formula  symmetry  case  theory  remark  ⁹¹Zr anisotropic hyperfine coupling constant b (A∥ = a + 2b) [MHz]
monoclinic zirconia  -  nearest-neighbor F_O–N_O pair, charge -1, spin 1/2, on the O site with 4 Zr at a mean 2.21 Å and the O site with 3 Zr at a mean 2.09 Å, about C1 symmetry, nucleus: Zr with 7 O at 2.08 to 2.26 Å, 3.24 Å from the atom with the most spin  PBEsol on HSE06 geometries  hardly checked against measurements for such a metal; the orbital term is left out, and may be large; the isotropic part lacks core polarization  -6.47
HfZrO4  Pc  Al on Zr's site next to Al on Zr's site, polar orthorhombic phase, Hf and Zr in alternate (001) planes, charge -1, spin 1/2, about C1 symmetry, nucleus: Zr with 7 O at 2.04 to 2.32 Å, 3.55 Å from the atom with the most spin  DD-PBE0 on HSE06 geometries  this charge is never the stable one; the isotropic part lacks core polarization  -0.53